First-principles data

Q: What does DFT (r2SCAN) give for C8H5ClN4 [P-1]?
A: The electron effective mass is 2.31 electron masses.